Computed values

Crystal, Space group, Case, Theory, Remark, E_form [eV]
monoclinic Rb2TeSe2, "Cc, #9", "neutral Te vacancy (V_Te), vs. pure elements, 30 atoms/cell", PET-OMat-S (machine-learned potential), -, 1.5
rhombohedral magnesium copper germanide Mg2Cu3Ge, "R-3m, #166", "neutral B at an interstitial site (B_i), vs. pure elements, 24 atoms/cell", r2SCAN meta-GGA, -, 2.6
monoclinic Al6AsSb5, "Cm, #8", "neutral Sb vacancy (V_Sb) (site 3 of 5), vs. pure elements, 48 atoms/cell", DFT-LDA, doubtful: it includes the strain energy of another functional's geometry, 3.6
Cd2Sn3ZnO6, Cm, "neutral Zn interstitial, 24-atom cell, from the pure elements", r2SCAN+D3(BJ), -, 1.3